Q: What does PBE0-D3(BJ)//ωB97X-D3(BJ) give for the gas-phase dissociative electron attachment e⁻ + P(OEt)2 → P(OEt) + OEt⁻ (remark: not checked against measurements)?
A: The thermochemical threshold energy at 0 K is 1.94 eV.

Task: estimate the DFT-PBEsol result for the Ru vacancy on hcp Ru(10-11) (ideal cut, lowest-energy termination) (remark: the same calculation in r2SCAN missed its lab check on pure metals' adatoms).
Answer: migration barrier (along [010]) 1.12 eV, activation energy of diffusion, formation plus migration (along [010]) 2.46 eV, migration barrier (across [010]) 1.50 eV and activation energy of diffusion, formation plus migration (across [010]) 2.84 eV

Q: What does DFT-r2SCAN give for an O vacancy with added 2 H near the interface of amorphous Al2O3 on amorphous InGaZnO4 (1.6 Å into the amorphous InGaZnO4 from interface 2) (remark: one site in one model; shallow levels aren't counted; the passivant doesn't stay bonded at the defect; a nearby site is lower; a lower state of another sort isn't counted; includes a wider rearrangement of the stack)?
A: The stable charge across the gap of amorphous InGaZnO4 is 4 e.

Task: estimate the r2SCAN molecular dynamics result for one impact of a neutral 6.8 eV Xe atom on uncovered Pt(111) substrate (incident at 45° from the normal, on a line that passes 1.17 Å from Pt at the top and 1.94 Å from Pt at the top, slab at 0 K, depths below the host's highest atom, negative above it) (remark: one trajectory, not a mean).
Answer: distance from the projectile to its nearest atom (at 119.8 fs) 2.17 Å, distance from the projectile to its nearest atom (at 143.7 fs) 2.53 Å, distance from the projectile to its nearest atom (at 201.3 fs) 3.20 Å, distance from the projectile to its nearest atom (at 256.4 fs) 3.74 Å, distance from the projectile to its nearest atom (at 284.1 fs) 4.14 Å and distance from the projectile to its nearest atom (at 339.7 fs) 4.77 Å

Q: What does ωB97M-V//r2SCAN+rVV10 give for the reaction Hf(CH3CN)2* + 4 Cl* → Hf vacancy + HfCl4(CH3CN)2(g) at a top Hf atom (originally bonded to 4 O and 3 Cl) on chlorinated m-HfO<sub>2</sub>(-111) with 9.2 Cl/nm² (1.31 nm² cell) (remark: not checked against measurements; a state may be metastable; includes the strain of a crowded layer; may include a rearrangement of the surface)?
A: The desorption energy of the etch product is 2.04 eV.

Q: What does ωB97X-D3(BJ) give for gaseous FSO3H⁻ (doublet, in loosely held pieces, anion of: fluorosulfonic acid)?
A: The zero-point energy is 0.644 eV, the lowest harmonic wavenumber is 31 cm-1 and the highest harmonic wavenumber is 3146 cm-1.

Task: estimate the ωB97M-V/C-PCM//B3LYP-D4 result for the aqueous cleavage of the Si-Cl bond of Si(OSiH3)2(OH)-Cl (a cluster model of SiO2 with leftover Cl) by acid hydrolysis with H3O⁺ (3 further explicit waters, etchant at 1 mol/L, associative path) (remark: this method missed its lab check; probably too high, as the hydronium must stay beside the bond).
Answer: Gibbs energy barrier at 25 °C (largest rise from the reactants or any minimum reached first) 78.8 kJ/mol and log10 of the Eyring rate per bond in s⁻¹ (25 °C, 1 mol/L of etchant) -1.0

Task: estimate the r2SCAN+rVV10//rev-vdW-DF2 result for an adsorbate layer of NH<sub>2</sub> on Al<sub>3</sub>Ta(110) with Al termination (1.4 nm² cell) (remark: not checked against measurements; the surface itself rearranges).
Answer: mean formation energy per adsorbate (8.6 per nm², against NH3(g) and H2(g)) -0.88 eV, mean formation energy per adsorbate (11.5 per nm², against NH3(g) and H2(g)) -0.78 eV and mean formation energy per adsorbate (12.9 per nm², against NH3(g) and H2(g)) -0.70 eV

Q: What does r2SCAN on HSE06 geometries give for a missing In atom in InGaZnO<sub>4</sub> in P2/m (Ga and Zn ordered in rows, charge -2, spin 1/2, on the In site with 6 O at a mean 2.19 Å, about Cs symmetry, nucleus: In with 6 O at 2.11 to 2.29 Å, 3.97 Å from the atom with the most spin, mean of 2 alike)?
A: The quadrupole coupling eQVzz/h of ¹¹⁵In is -132 MHz and the net spin on the atom (in its Voronoi cell) is 0.000 electrons.

Task: estimate the DFT-r2SCAN result for RuSi in Pm-3m (in tension along [110], other stresses relaxed) (remark: this method missed its lab check; in r2SCAN an instability sets in before the peak).
Answer: ideal tensile strength (first peak of the true stress) 32.5 GPa and ratio of the ideal strength to the Young's modulus 0.135

Q: What does scalar-relativistic r2SCAN give for a neutral He atom interacting with a neutral Tc atom in vacuum (lowest electronic state found, the interaction energy over the bare nuclei's repulsion) (remark: not checked against measurements; r2SCAN's free Tc atom has a configuration that isn't the lowest in CCSD(T))?
A: The screening function (1.2 Å apart) is 0.00660, the screening function (1.3 Å apart) is 0.00468, the screening function (1.4 Å apart) is 0.00348, the screening function (1.5 Å apart) is 0.00280, the screening function (1.6 Å apart) is 0.00225 and the screening function (1.8 Å apart) is 0.00137.

Task: estimate the HSE06-D3(BJ)//r2SCAN+rVV10 result for the reaction SiH2Cl2(g) → SiH2Cl* + Cl* (dissociative adsorption; the two halves go to the two atoms of one dimer) at whichever two nearby dimer atoms give the lowest path (bare Si and bare Si) on clean Ge(001)-2×1, with its top layer of Si (2.56 nm² cell) (remark: not checked against measurements).
Answer: adsorption energy before reaction (negative if bound) -0.55 eV, reaction energy (from the separated reactants to the product) -2.45 eV and reaction energy (from the separated reactants to the product, at the best site found) -2.54 eV

Task: estimate the r2SCAN ΔSCF on HSE06 geometries result for a Si atom (bonded to 4 O at 1.61 to 1.62 Å; 4.7 Å into the amorphous SiO2 from the interface at the C face (000-1) of 4H-SiC) in a stack of SiO<sub>2</sub> on the {0001} faces of 4H-SiC (structural model 2) (remark: atoms' shifts narrowly missed their lab check; one small model of the interface; the frozen core made Si's shifts 12% too large in test molecules; includes this model's interface dipole).
Answer: core-level Si 2p binding-energy shift (relative to the mean line inside the 4H-SiC) 2.91 eV

Q: What does ωB97M-V/C-PCM//B3LYP-D4 give for the aqueous cleavage of the Ge-S bond of Ge(OH)3-SGeH3 (a cluster model of sulfur-passivated germanium) by H3PO4 (3 further explicit waters, etchant at 1 mol/L, a second alternative to the lowest path found, associative path) (remark: this method missed its lab check)?
A: The Gibbs energy barrier at 25 °C (largest rise from the reactants or any minimum reached first) is 106.0 kJ/mol.

Task: estimate the PBEsol (partly with r2SCAN force constants) + T-matrix and Boltzmann transport result for P on B's site in BN in F-43m (charge +1, 1 unpaired electron, no free-carrier scattering) (remark: the same calculation in r2SCAN missed its lab check on dopants that give free carriers; the defect's scattering is probably a little low; leaves out scattering by the defect's spin or reorientation).
Answer: lattice thermal conductivity at 300 K (1e17 defects/cm³) 867 W/(m K), lattice thermal conductivity at 300 K (1e18 defects/cm³) 853 W/(m K), lattice thermal conductivity at 300 K (1e19 defects/cm³) 754 W/(m K), lattice thermal conductivity at 300 K (1e20 defects/cm³) 465 W/(m K) and lattice thermal conductivity at 300 K (1e21 defects/cm³) 200 W/(m K)

Task: estimate the DFT (LDA) result for B4 ZnO with 2.08% S occupancy of the anion site (stress-free, Zn48O47S cell) (remark: not checked against measurements).
Answer: longitudinal sound speed along c at open circuit 6.56 km/s

Q: What does B2GP-PLYP-D3(BJ)//ωB97X-D3(BJ) give for the gas-phase dissociative electron attachment e⁻ + AuMe(CNMe) → AuMe + CNMe⁻ (as loosely held pieces) (CNMe: methyl isocyanide) (remark: not checked against measurements)?
A: The thermochemical threshold energy at 0 K is 2.06 eV.

Q: What does HSE06 ΔSCF give for an O atom (bonded to 1 Si at 1.68 Å and 2 Al at 1.84 to 2.10 Å; 1.8 Å from the defect's centre; 1.2 Å into the amorphous Al2O3 from the interface) at an O vacancy (charge 0; 0.2 Å into the amorphous Al2O3 from the interface) in a stack of Al2O3 on Si(001) (remark: atoms' shifts narrowly missed their lab check; one small model of the interface; includes a wider rearrangement of the stack)?
A: The core-level O 1s binding-energy shift (relative to the same atom without the defect) is -0.51 eV.

Q: What does r2SCAN ΔSCF on r2SCAN+rVV10 geometries give for a Cl atom (bonded to Si of the surface; one of 2 alike) of reacted SOCl2 (split into OS (on Si) and 2 × Cl (on Si)) on bare (100)-oriented silicon surface with asymmetric dimers in a primitive (2×2) pattern (coverage 0.85 per nm²) (remark: its lab check passed, but had no case like this; other products may be lower)?
A: The core-level Cl 2p3/2 binding energy (from the vacuum level of the adsorbate-free surface, calibrated to one measured line) is 203.94 eV.

Q: What does transition-state theory on HSE06-D3(BJ)//r2SCAN+rVV10 give for ethanethiol adsorbed on amorphous SiO<sub>2</sub> surface with an OH density of 4.1 nm⁻² (1.45 nm² cell, gas at 10 Pa) (remark: not checked against measurements; one patch of a glass that a learned potential made; the slab has a lower form)?
A: The log10 of the equilibrium fractional coverage by the intact molecule, ignoring reactions (250 °C) is -4.0.

Task: estimate the DFT-r2SCAN result for yttrium-doped tetragonal HfO<sub>2</sub> (space group P42/nmc) with Y on 6.25% of its cation sites and compensating vacancies on 1.56% of its O sites (clamped to the polar phase's (111) plane at +3% biaxial strain, in its own lowest orientation, one quasi-random Hf30Y2O63 cell) (remark: not checked against measurements; the tetragonal cell is distorted, and is tetragonal only on average).
Answer: mean optical permittivity 4.59

Task: estimate the RPBE//rev-vdW-DF2 result for an adsorbed Cl atom on the Si-terminated TiSi(210) surface (b < c < a) (remark: the same calculation in rev-vdW-DF2 missed its lab check on binding energies).
Answer: harmonic free energy of adsorption at 10 Pa (200 °C) -2.35 eV, harmonic free energy of adsorption at 10 Pa (300 °C) -2.15 eV and harmonic free energy of adsorption at 10 Pa (400 °C) -1.95 eV

Task: estimate the r2SCAN+rVV10 result for a free-standing (111) film of 5 cation layers cut from polar orthorhombic (Pca21) ZrO2 (polar axis c, with 1 × (O added as a peroxide) on each face per 46 Å² cell) (remark: not checked against measurements; it may have no barrier to the lower form; only metastable).
Answer: polar displacement in the film's middle as a share of the bulk's (along the bulk's direction) 72 %, polar displacement of the cations relative to the anions in the film's middle (in-plane magnitude) 0.210 Å and polar displacement of the cations relative to the anions in the film's middle (toward the positive face) 0.063 Å

Task: estimate the DFT-r2SCAN result for Ta in Im-3m (in biaxial tension in (110), equal strains in the plane, free along its normal).
Answer: mean in-plane true stress (at 0.8% biaxial strain) 2.15 GPa, mean in-plane true stress (at 2% biaxial strain) 5.11 GPa, mean in-plane true stress (at 4% biaxial strain) 8.23 GPa and mean in-plane true stress (at 6% biaxial strain) 10.5 GPa

Q: What does HSE06 on r2SCAN+rVV10 geometries give for La-doped polar orthorhombic Hf<sub>0.5</sub>Zr<sub>0.5</sub>O<sub>2</sub> (Pca2₁) with La on 12.5% of cation sites and charge-compensating vacancies on 3.12% of O sites ((001) film at +2% biaxial strain, one quasi-random Hf14Zr14La4O62 cell) (remark: not checked against measurements; the polar phase is strongly distorted)?
A: The calculated band gap (counting any defect levels) is 5.22 eV.

Task: estimate the r2SCAN+rVV10 on r2SCAN geometries result for an Ir atom inserted into amorphous HfSiO<sub>4</sub> (mean over cells' lowest sites) (remark: not checked against measurements; a learned potential made the glass).
Answer: transition level above valence band (+3/+2) 1.29 eV, transition level above valence band (+2/+1) 1.59 eV, transition level above valence band (+1/0) 2.53 eV and transition level above valence band (0/-1) 2.67 eV

Task: estimate the LAK + Boltzmann transport with a constant mean free path result for Nb<sub>3</sub>Al<sub>2</sub>C in P4<sub>1</sub>32 (r2SCAN structure) (remark: not checked against measurements).
Answer: transverse orbital magnetoresistance Δρ/ρ (averaged over three axes, with field times mean free path at 100 T nm) 3.7 %, transverse orbital magnetoresistance Δρ/ρ (averaged over three axes, with field times mean free path at 1000 T nm) 140 %, longitudinal orbital magnetoresistance Δρ/ρ (averaged over three axes, with field times mean free path at 100 T nm) 1.4 % and longitudinal orbital magnetoresistance Δρ/ρ (averaged over three axes, with field times mean free path at 1000 T nm) 24 %

Q: What does PBEsol (partly with r2SCAN force constants) + T-matrix and Boltzmann transport give for a Mg interstitial defect in alpha-Al<sub>2</sub>O<sub>3</sub> in R-3c (charge +2, no free-carrier scattering, 1e20 defects/cm³) (remark: the same calculation in r2SCAN missed its lab check on dopants that give free carriers; the defect's scattering is probably a little low)?
A: The lattice thermal conductivity at 300 K (perpendicular to c) is 30.0 W/(m K) and the lattice thermal conductivity at 300 K (along c) is 29.9 W/(m K).

Task: estimate the ωB97M-V//ωB97X-D3(BJ) result for gaseous V(O)H (name: hydridooxovanadium).
Answer: ground-state spin multiplicity 3

Q: What does transition-state theory on ωB97M-V//r2SCAN+rVV10 give for the reaction Ru(PhEt)(Et-chd) → RuC8H12(H)* + C8H10* (addition of the surface's N-H to its Et-chd ligand and its Ru, with what it took from the surface in brackets, in which further bonds part too; Ru(PhEt)(Et-chd) = (1-ethyl-1,4-cyclohexadiene)(ethylbenzene)ruthenium) on β-Si<sub>3</sub>N<sub>4</sub>(0001) surface terminated with 6.0 OH nm⁻² and 6.0 NH nm⁻² (1.50 nm² cell, gas at 10 Pa) (remark: r2SCAN+rVV10 missed its lab check on sticking probabilities; a higher saddle may lie on the way; a lower path may exist; a spin crossing wasn't calculated; the slab has a lower form; with estimated vibrations)?
A: The log10 of the rate constant of the reaction from the adsorbed state in s⁻¹ (250 °C) is -14.5.

Q: What does r2SCAN+rVV10 give for the reaction [C2H2N3]* + HfCl4 → Cl* + [C2H2N3]HfCl3* at a full inhibitor layer of 1,2,4-triazole (bound by triazole → C2H2N3* + ½ H2; 5.4 per nm²) on bare (111) face of copper (1.48 nm² cell) (remark: not checked against measurements)?
A: The reaction energy (from the separated reactants to the adsorbed products) is -1.10 eV.

Q: What does r2SCAN + T-matrix and Boltzmann transport give for Er incorporated on the Sn sublattice in rutile SnO<sub>2</sub> in P4<sub>2</sub>/mnm (charge -1, no free-carrier scattering, 1e20 defects/cm³, averaged over directions) (remark: this method missed its lab check on dopants that give free carriers; the defect's scattering is probably a little low)?
A: The lattice thermal conductivity at 300 K (free paths limited by boundaries to 20 nm) is 10.4 W/(m K), the lattice thermal conductivity at 300 K (free paths limited by boundaries to 100 nm) is 18.4 W/(m K) and the lattice thermal conductivity at 300 K (free paths limited by boundaries to 1000 nm) is 27.7 W/(m K).